DFT results

Within DFT (LDA), the (11-20) surface plane of lead silicide Pb3Si5 [R3m] (slab thickness = 4.3 Å) is found to have an E_vac − E_CBM of 4.51 eV.